First-principles data

Formula  Method  Remark  Defect segregation energy, E_seg, from the RhAl bulk to the boundary (negative for attraction) [eV]
B interstitial diffusion within the plane of the Σ3 (111)[1-10] symmetric tilt GB in CsCl-type RhAl  DFT-PBEsol  not checked against measurements  -3.32